tetragonal AuAlSnS4 (space group I-4, tetragonal) was studied in r2SCAN+SOC, where its volume per atom equals 23.5 Å3/atom.
Within PET-OMat-S (machine-learned potential), tetragonal PtCo3Al4 (space group P4/mmm, tetragonal) is found to have an incompressibility of 178 GPa.